When gadolinium-doped GaN, hexagonal BN-like polymorph with planarity enforced, 8.33% cation-site doping (epitaxially strained to the (0001) plane of the wurtzite phase at +3% biaxial strain, single Ga44Gd4N48 SQS) is calculated with HSE06 on r²SCAN+rVV10 geometries (remark: not checked against measurements), the energy above the wurtzite film is 389.9 meV per formula unit. We ran r²SCAN+rVV10 on boron-doped AlN, hexagonal BN-like polymorph with planarity enforced, 4.17% cation-site doping (epitaxially strained to the (0001) plane of the wurtzite phase at -1% biaxial strain, single Al46B2N48 SQS) (remark: not checked against measurements) and found that its energy above the wurtzite film is 498.9 meV per formula unit. We ran r²SCAN+rVV10 on indium-doped AlN, hexagonal BN-like polymorph with planarity enforced, 33.3% cation-site doping (epitaxially strained to the (0001) plane of the wurtzite phase at 0% biaxial strain, single Al32In16N48 SQS) (remark: not checked against measurements) and found that its energy above the wurtzite film is 522.9 meV per formula unit. When yttrium-doped Al0.75Sc0.25N, hexagonal BN-like polymorph with planarity enforced, 16.7% cation-site doping (epitaxially strained to the (0001) plane of the wurtzite phase at +1% biaxial strain, single Al28Sc12Y8N48 SQS) is calculated with PBEsol (remark: not checked against measurements), the energy above the wurtzite film is 142.7 meV per formula unit. When scandium-doped GaN, hexagonal BN-like polymorph with planarity enforced, 25% cation-site doping (epitaxially strained to the (0001) plane of the wurtzite phase at +2% biaxial strain, single Ga36Sc12N48 SQS) is calculated with r²SCAN+rVV10 (remark: not checked against measurements), the energy above the wurtzite film is 282.1 meV per formula unit. When layered hexagonal (held flat) GaN with Y on 33.3% of the cation sites (clamped to the wurtzite phase's (0001) plane at -2% biaxial strain, one quasi-random Ga32Y16N48 cell) is calculated with PBEsol (remark: not checked against measurements), the energy above the wurtzite film is 379.7 meV per formula unit. We ran PBEsol on layered hexagonal (held flat) Al0.75Sc0.25N with La on 16.7% of the cation sites (clamped to the wurtzite phase's (0001) plane at -2% biaxial strain, one quasi-random Al28Sc12La8N48 cell) (remark: not checked against measurements) and found that its energy above the wurtzite film is 359.3 meV per formula unit. When lanthanum-doped GaN, hexagonal BN-like polymorph with planarity enforced, 8.33% cation-site doping (epitaxially strained to the (0001) plane of the wurtzite phase at -3% biaxial strain, single Ga44La4N48 SQS) is calculated with r2SCAN (remark: not checked against measurements), the energy above the wurtzite film is 529.4 meV per formula unit. We ran LDA on yttrium-doped Al0.67Sc0.33N, hexagonal BN-like polymorph with planarity enforced, 8.33% cation-site doping (epitaxially strained to the (0001) plane of the wurtzite phase at -1% biaxial strain, single Al28Sc16Y4N48 SQS) (remark: not checked against measurements) and found that its energy above the wurtzite film is 230.9 meV per formula unit. When layered hexagonal (held flat) ZnO with Mg on 50% of the cation sites (clamped to the wurtzite phase's (0001) plane at +3% biaxial strain, one quasi-random Zn24Mg24O48 cell) is calculated with r²SCAN+rVV10 (remark: not checked against measurements), the energy above the wurtzite film is 23.6 meV per formula unit. When lutetium-doped GaN, hexagonal BN-like polymorph with planarity enforced, 16.7% cation-site doping (epitaxially strained to the (0001) plane of the wurtzite phase at +3% biaxial strain, single Ga40Lu8N48 SQS) is calculated with r²SCAN+rVV10 (remark: not checked against measurements), the energy above the wurtzite film is 315.7 meV per formula unit. We ran PBEsol on layered hexagonal (held flat) GaN with Sc on 50% of the cation sites (clamped to the wurtzite phase's (0001) plane at -1% biaxial strain, one quasi-random Ga24Sc24N48 cell) (remark: not checked against measurements) and found that its energy above the wurtzite film is 211.9 meV per formula unit. When (Zn, Si) co-doped layered hexagonal AlN with 8.33% Zn and 8.33% Si on the cation sites, layers held flat (epitaxially strained to the (0001) plane of the wurtzite phase at +3% biaxial strain, single Al40Zn4Si4N48 SQS) is calculated with LDA (remark: not checked against measurements), the energy above the wurtzite film is 216.3 meV per formula unit. We ran r²SCAN+rVV10 on lanthanum-doped GaN, hexagonal BN-like polymorph with planarity enforced, 33.3% cation-site doping (epitaxially strained to the (0001) plane of the wurtzite phase at +1% biaxial strain, single Ga32La16N48 SQS) (remark: not checked against measurements) and found that its energy above the wurtzite film is 301.4 meV per formula unit. We ran r2SCAN on (Ca, Si) co-doped layered hexagonal AlN with 8.33% Ca and 8.33% Si on the cation sites, layers held flat (epitaxially strained to the (0001) plane of the wurtzite phase at -1% biaxial strain, single Al40Ca4Si4N48 SQS) (remark: not checked against measurements) and found that its energy above the wurtzite film is 550.3 meV per formula unit. We ran PBEsol on scandium-doped GaN, hexagonal BN-like polymorph with planarity enforced, 8.33% cation-site doping (epitaxially strained to the (0001) plane of the wurtzite phase at +2% biaxial strain, single Ga44Sc4N48 SQS) (remark: not checked against measurements) and found that its energy above the wurtzite film is 392.5 meV per formula unit.